Calculated properties

r²SCAN run on hexagonal La₃CuGaS₇ in P6₃, (101̄0) face finished: ionization potential = 4.85 eV
r2SCAN+rVV10 run on KNa(N3)2 in C2/m, (11-2) surface finished: ionization potential = 5.24 eV
r2SCAN+rVV10 run on monoclinic sodium hydroxide in P2₁, (001) face finished: ionization potential = 4.24 eV
r²SCAN run on chalcopyrite beryllium silicon nitride, (110) face finished: ionization potential = 6.37 eV
rev-vdW-DF2 run on trigonal K₂HfI₆ in P3̄, (0001) face finished: ionization potential = 6.24 eV
r2SCAN+rVV10 run on monoclinic BeCN₂ in P2₁/c, (001) face finished: ionization potential = 5.93 eV
r2SCAN+rVV10 run on hexagonal RbBeAs in P6₃/mmc, (112̄0) face finished: ionization potential = 3.54 eV
r2SCAN+rVV10 run on hexagonal CaCuAs in P6₃/mmc, (101̄2) face finished: ionization potential = 3.42 eV
r2SCAN+rVV10 run on zinc-blende indium(III) phosphide, (110) face finished: ionization potential = 5.41 eV [lab value: ionisation energy = 5.68 eV (single crystal, (110) face, photoelectric threshold)]
r2SCAN+rVV10 run on chloromagnesite (magnesium dichloride), (0001) face finished: ionization potential = 8.63 eV
r²SCAN run on cubic BaAuBi in F4̄3m, (110) face finished: ionization potential = 3.44 eV
r2SCAN+D4 run on monoclinic MoS₃Cl in C2, (001) face finished: ionization potential = 5.53 eV
r2SCAN+rVV10 run on tetragonal indium(I) chloride in P4/nmm, (001) face finished: ionization potential = 5.32 eV
r2SCAN+rVV10 run on rhombohedral HgSnCl₆ in R3̄, (0001) face finished: ionization potential = 7.97 eV
r2SCAN+rVV10 run on cubic HfSeS in F4̄3m, (100) face finished: ionization potential = 5.83 eV
r²SCAN run on rhombohedral Pb₇Bi₂Te₁₀ in R3̄m, (0001) face finished: ionization potential = 5.77 eV
r2SCAN+rVV10 run on rhombohedral cadmium(II) chloride in R3̄m, (0001) face finished: ionization potential = 8.32 eV
r²SCAN run on orthorhombic SrSnWO₅ in Pnma, (001) face finished: ionization potential = 5.20 eV
r2SCAN+rVV10 run on orthorhombic Li₂BaI₄ in Pnma, (001) face finished: ionization potential = 6.51 eV
PBE run on tetragonal BaCa₃Sb₂ in P4/nmm, (001) face finished: ionization potential = 1.80 eV
r²SCAN run on PbFCl-type zirconium oxysulfide, (001) face finished: ionization potential = 6.98 eV
r2SCAN+rVV10 run on hexagonal Al₃BC in P6₃/mmc, (101̄0) face finished: ionization potential = 3.93 eV
r2SCAN+rVV10 run on rhombohedral AuThN in R3̄m, (0001) face finished: ionization potential = 5.12 eV
r2SCAN+rVV10 run on PbHfO4 in P-421m, (110) surface finished: ionization potential = 7.37 eV